Simulation summary

Q: What does PET-OMat-S+D3(BJ) (machine-learned potential) give for Y substituting for Mo in 3R-MoS2 (space group R3m) (1 in 12)?
A: The ΔE_sub is 0.1 eV.

Task: estimate the DFT (LDA) result for Ge_As in InB2P2As (space group P3m1, #156) (1 in 4).
Answer: DOS within ~0.4 eV of E_F 0.126 states/eV per atom